DFT results

Within DFT (PBEsol), HgCdSTe [P3m1] (+0.75% uniaxial strain along [11-20]) is found to have an energy relative to the unstrained cell of 0.157 meV/atom and a uniaxial stress, positive in tension of 0.280 GPa.

Within PET-MAD-S 1.6 (machine-learned potential), marcasite-type ruthenium ditelluride (uniaxially strained by +2.4% along [100]) is found to have an energy relative to the unstrained cell of 4.906 meV/atom and a uniaxial stress, positive in tension of 2.821 GPa.